compound	space group	functional	result
Mg4Zn3Sb2O12	C2/c	hybrid DFT (HSE06)	calculated Eg^dir 3.63 eV; calculated electronic band gap Eg with SOC included 3.63 eV; calculated direct band gap with SOC 3.63 eV
C11H9FN2O2	P-1	hybrid DFT (HSE06)	calculated Eg^dir 4.26 eV; calculated electronic band gap Eg with SOC included 4.26 eV
NaAgV2O4F4	P2/c	hybrid DFT (HSE06)	calculated Eg^dir 3.15 eV; calculated electronic band gap Eg with SOC included 3.07 eV
KEu(CO3)2	C2/c	hybrid DFT (HSE06)	calculated Eg^dir 2.73 eV